PW91 gives SrAl2Si2 (strontium aluminum silicide) (P-3m1) (under uniaxial strain of +1% in the [0001] direction) an electronic density of states near the Fermi level (within about 0.2 eV) of 0.126 states/eV per atom.